Calculated properties

Compound  Case  Method  Remark  Result
elementary step Si2H6* + Cl* ⟶ SiH3SiH2* + HCl* on Cl-precovered Ru(0001) at 5.9 Cl per nm²  lateral cell area: 1.02 nm²  harmonic transition-state theory on r²SCAN+rVV10//rev-vdW-DF2  the same calculation in rev-vdW-DF2 missed its lab check on clean surfaces' barriers; an adsorbate has partly split; the barrier may be too high, as the path starts above the reactants' lowest state; a lower path, on which other bonds change too, may exist; the barrier may be too low, as DFT didn't follow the whole path  log10(k_rev/s⁻¹) at 300 °C, per site at unit coverages -1.4
the reaction N2O* → N2* + O* on Mo(110) precovered with 4.5 N(CH3)2 per nm²  1.12 nm² cell  harmonic transition-state theory on r²SCAN+rVV10//rev-vdW-DF2  the same calculation in rev-vdW-DF2 missed its lab check on clean surfaces' barriers; the barrier may be far too high, as the path may not begin at the reactant's lowest pose; the barrier may be far too high, as the top wasn't joined to the reactant; no saddle, as the path falls straight to the products  log10(k_rev/s⁻¹) at 300 °C, per site at unit coverages -22.1
*Mo(NH2)(CO)3 → *Mo(CO)3 + *NH2 on β-Mo2N(001) (Mo/N-terminated)  -  harmonic transition-state theory on r²SCAN+rVV10//rev-vdW-DF2  the same calculation in rev-vdW-DF2 missed its lab check on barriers; a ligand is bound by another atom than usual  log10(k_rev/s⁻¹) at 300 °C, per site at unit coverages 8.4
elementary step NH3* + F* ⟶ NH2* + HF* on F-precovered Ir(211) at 12.8 F per nm²  lateral cell area: 1.09 nm²  harmonic transition-state theory on optB88-vdW//rev-vdW-DF2  the same calculation in rev-vdW-DF2 missed its lab check on clean surfaces' barriers; the layer rearranges into a higher form than its reference, and a lower one may exist; an adsorbed state may be short-lived  log10(k_rev/s⁻¹) at 300 °C, per site at unit coverages 7.9
the reaction Si2H6* → SiH3SiH2* + H* on Co/Si-terminated CoSi(100) precovered with 0.6 iPr-dad per nm²  1.56 nm² cell, iPr-dad: 1,4-diisopropyl-1,4-diazabutadiene  harmonic transition-state theory on optB88-vdW//rev-vdW-DF2  the same calculation in rev-vdW-DF2 missed its lab check on clean surfaces' barriers  log10(k_rev/s⁻¹) at 300 °C, per site at unit coverages 5.6; log10 of the probability of reaction per impinging gas molecule at 300 °C, provided the layer does not block it 0.0
elementary step Si3H8* → SiH3SiHSiH3* + H* on the Ni/Si-terminated NiSi(111) surface precovered by 1.3 iPr-amd nm⁻²  1.54 nm² cell, iPr-amd: N,N'-diisopropylacetamidinate  harmonic transition-state theory on r²SCAN+rVV10//rev-vdW-DF2  the same calculation in rev-vdW-DF2 missed its lab check on clean surfaces' barriers; an adsorbed state may be short-lived; a lower path, on which other bonds change too, may exist  log10(k_rev/s⁻¹) at 300 °C, per site at unit coverages -3.1
elementary step Al(CH3CH(CH2)CH3)2(EtCp)(ads) → Al(CH3CH(CH2)CH3)2(ads) + EtCp(ads) on NiAl(100) (Al termination)  -  harmonic transition-state theory on optB88-vdW//rev-vdW-DF2  the same calculation in rev-vdW-DF2 missed its lab check on barriers; the path may not begin at the reactant's pose; further bonds break past the saddle  log10(k_rev/s⁻¹) at 300 °C, per site at unit coverages -0.9; log10 of the reactive sticking coefficient at 300 °C 0.0
SiH2I2* → SiH2I* + I* on CsCl-type RuSi(110), Ru/Si termination, 6.2 CO per nm² precoverage  lateral cell area: 0.97 nm²  harmonic transition-state theory on RPBE//rev-vdW-DF2  the saddle has no imaginary mode on a rigid slab  log10(k_rev/s⁻¹) at 300 °C, per site at unit coverages -6.9; log10 of the probability of reaction per impinging gas molecule at 300 °C, provided the layer does not block it -22.7
reaction Ta(cyclo[CCHCHCHCH])(Cp)* → Ta(Cp)* + cyclo[CCHCHCHCH]* on N-terminated ε-TaN(10-11)  -  harmonic transition-state theory on r²SCAN+rVV10//rev-vdW-DF2  the same calculation in rev-vdW-DF2 missed its lab check on barriers; a much lower path may exist  log10(k_rev/s⁻¹) at 300 °C, per site at unit coverages 0.3
hfac* + NH3* → Hhfac* + NH2* on Rh(100)  Hhfac: hexafluoroacetylacetone (enol), hfac: hexafluoroacetylacetonate  harmonic transition-state theory on rev-vdW-DF2  this method missed its lab check on barriers  log10(k_rev/s⁻¹) at 300 °C, per site at unit coverages 5.8
H2* dissociation to 2 H* on Al3Ti(110) (Al-terminated, 8.6 I/nm² precoverage)  lateral cell area: 1.4 nm²  harmonic transition-state theory on rev-vdW-DF2  this method missed its lab check on clean surfaces' barriers; the surface itself rearranges; the layer rearranges into a lower form than its reference; an adsorbed state may be short-lived; the layer has a lower arrangement that the search missed; counts from the reactant's rearranged layer; the top may be too high, as its layer is in a higher form than the reactant's; the search may have missed a lower arrangement of the layer; may include a further rebuilding of the surface; a lower path may have been missed; DFT didn't follow the whole path  log10(k_rev/s⁻¹) at 300 °C, per site at unit coverages -2.5
surface step Si3H8* + Br* → SiH3SiH2SiH2* + HBr* on the Si/Ti-terminated (131) surface of C54 TiSi2, indexed with a < b < c  -  harmonic transition-state theory on r²SCAN+rVV10//rev-vdW-DF2  the same calculation in rev-vdW-DF2 missed its lab check on barriers; a bond is so stretched that an adsorbate may be little more than its pieces; the saddle has no imaginary mode on a rigid slab; close to its periodic image, so may depend on the cell's size  log10(k_rev/s⁻¹) at 300 °C, per site at unit coverages 3.0
the reaction HfCp2Cl2* + H* → HfCpCl2* + CpH* on Hf/N-terminated HfN(100)  -  harmonic transition-state theory on r²SCAN+rVV10//rev-vdW-DF2  the same calculation in rev-vdW-DF2 missed its lab check on barriers; only an estimate, as no saddle converged  log10(k_rev/s⁻¹) at 300 °C, per site at unit coverages -5.5
reaction Ni(iPr-dad)2* → Ni(CH3CH(CH3)NCHCHNC(CH3)CH3)(iPr-dad)* + H* on Ni(111)  iPr-dad: 1,4-diisopropyl-1,4-diazabutadiene  harmonic transition-state theory on optB88-vdW//rev-vdW-DF2  the same calculation in rev-vdW-DF2 missed its lab check on barriers; close to its periodic image, so may depend on the cell's size; the barrier may be far too high, as the path may not begin at the reactant's lowest pose  log10(k_rev/s⁻¹) at 300 °C, per site at unit coverages -1.0
the reaction CH3CH(CH2)CH3* → CH3C(CH2)CH3* + H* on Al-terminated θ-CuAl2(001) precovered with 8.2 N per nm²  1.46 nm² cell  harmonic transition-state theory on optB88-vdW//rev-vdW-DF2  the same calculation in rev-vdW-DF2 missed its lab check on clean surfaces' barriers; the surface itself rearranges; the layer rearranges into a higher form than its reference, and a lower one may exist; the layer rearranges into a lower form than its reference; the layer has a lower arrangement that the search missed; the search may have missed a lower arrangement of the layer; may include a further rebuilding of the surface  log10(k_rev/s⁻¹) at 300 °C, per site at unit coverages 3.4
the reaction Co(tmeda)(C2H4)Cl* → Co(tmeda)Cl* + C2H4* on Co(0001)  tmeda: tetramethylethylenediamine  harmonic transition-state theory on optB88-vdW//rev-vdW-DF2  the same calculation in rev-vdW-DF2 missed its lab check on barriers; a pose with a barely broken bond is lower; only an estimate, as no saddle converged  log10(k_rev/s⁻¹) at 300 °C, per site at unit coverages 6.2